Calculated properties

crystal; space group; functional; remark; magnetic moment per atom [Bohr magnetons per atom]; lab value
DyCuAl; P-62m; DFT (r2SCAN); 4f moments left out; 0.00; saturation moment per atom = 2.89 μB (Fe2P type, printed per rare-earth atom)
InSbS3; Pnma; HSEsol; -; 0.00; -